Calculated properties

We ran fully quasi-harmonic phonons in HSE06 (with r²SCAN's k-mesh correction) on L21 Fe2TiSi and found that its mean linear thermal expansion at 300 K in the full quasi-harmonic approximation by HSE06 is 6.2 10⁻⁶/K.